Computed values

1. Fe3W (#63): DFT (r2SCAN) shear modulus 103 GPa, E 262 GPa
2. MoOCl3 (molybdenum oxytrichloride) (#113): r²SCAN+U+rVV10 shear modulus 13 GPa, E 30 GPa
3. CrHfCa2C2N2 (#194): DFT (r2SCAN) shear modulus 121 GPa, E 290 GPa
4. CrCe2N3 (#71): DFT (r2SCAN) shear modulus 106 GPa, E 266 GPa
5. Be(NO3)2 (I-42d): r²SCAN+rVV10 shear modulus 4 GPa, E 10 GPa
6. ZrRaF6 (#225): DFT (r2SCAN) shear modulus 13 GPa, E 35 GPa
7. C14 Os2Ce (#194): DFT (r2SCAN) shear modulus 26 GPa, E 75 GPa
8. Ni2V3Si (#227): DFT-PBEsol shear modulus 47 GPa, E 132 GPa
9. defect chalcopyrite cadmium gallium selenide (#82): r²SCAN+rVV10 shear modulus 21 GPa, E 55 GPa
10. ZnV5P4O16 (#12): r²SCAN+U shear modulus 77 GPa, E 198 GPa
11. HfTa2N4H2 (P-3m1): DFT (r2SCAN) shear modulus 78.5 GPa, E 188 GPa
12. ZrO2 (zirconia) (#189): DFT (r2SCAN) shear modulus 109 GPa, E 288 GPa [experimental value: ZrO2 (baddeleyite, P21/c): shear modulus 97 GPa; ZrO2 (phase not stated): Young's modulus 190 GPa (298 K)]